Computed values

SnO$_{2}$ (tin dioxide) [P3$_{2}$21]
functional: DFT (PBEsol)
a: 5.226 Å
unit-cell edge length c: 6.257 Å
density: 5.072 g/cm^3
average nearest-neighbor distance: 1.957 Å
measured: SnO2 (P42/mnm): density = 6.95 g/cm³ (298 K)

ordered In$_{0.125}$Ga$_{0.75}$Al$_{0.125}$N [Pm], -1% equibiaxial strain in (010)
functional: DFT (PBEsol)
energy relative to the unstrained structure: 2.687 meV/atom
avg. in-plane stress (+ = tension): -3.655 GPa

ordered Zn$_{0.5}$Hg$_{0.5}$I$_{2}$ [P$\bar{4}$m2], ε = -2.4% along [100], all other strain components zero
functional: r²SCAN+rVV10
energy relative to the unstrained structure: 2.909 meV/atom
uniaxial stress (tension positive): -1.054 GPa

Sn$_{2}$SiC [Cm]
functional: LAK
remark: doubtful: it includes the strain energy of another functional's geometry
formation energy from the elements: 0.5 eV per atom